First-principles data

[r²SCAN] monoclinic SnPbSi₂O₈ (C2/m, no. 12): calculated minimum direct energy gap = 1.597 eV
[LC-ωPBE] GaBP2 (P-4m2), at 2 GPa: calculated minimum direct energy gap = 5.975 eV
[PBE0] Mg6SSe2Te3 (Pm), -2.4% biaxial strain in the (100) plane: calculated minimum direct energy gap = 3.431 eV
[evGW@r2SCAN] monoclinic ScInAl₂N₄ (C2/m, no. 12), +0.8% biaxial strain in the (100) plane: calculated minimum direct energy gap = 3.937 eV